Simulation summary

compound & space group & system & theory & remark & result \\
\hline
bare Ir(111) surface & - & N atom (bonded to H, C and N) of intact adsorbed benzotriazole, coverage 0.98 per nm² & PBEsol ΔSCF on r²SCAN+rVV10 geometries & not checked against measurements & core-level N 1s binding-energy shift (relative to N bonded to H, C and N in gaseous benzotriazole, after adding the adsorbate-free surface's work function) -1.68 eV \\
ZrO$_2$ (zirconium(IV) oxide) & #137 & H$_{\mathrm{O}}$ & r²SCAN & this charge state isn't settled & Bader charge of the H atom in charge state +3 0.58 e; Bader charge of the H atom in charge state +1 -0.62 e; Bader charge of the H atom in charge state -1 -0.61 e; Bader charge of the H atom in charge state -3 -0.62 e \\
HF-induced Si–O bond scission in Si(CH$_3$)(OH)$_2$–OSi(OH)$_3$ (low-k OSG cluster model) in water & - & 3 further explicit waters, etchant at 1 mol/L, associative path & LC-ωPBE-D3(BJ)/SMD//B3LYP-D4 & this method missed its lab check; the change with temperature is unreliable & base-10 logarithm of the per-bond Eyring rate in s⁻¹ at 80 °C and an etchant concentration of 1 mol L⁻¹ -0.2 \\
gaseous ReO2H & - & name: hydridodioxorhenium & ωB97M-V without VV10//ωB97X-D3(BJ) & not checked against measurements; a ground state's spin is unsure & mean static electronic polarizability volume α′ 6.49 Å3 \\